Computed values

PET-OMAD-S (machine-learned potential) gives Pd1 Ta3 (Pm-3n, cubic) an average volume per atom of 16.9 A^3/atom.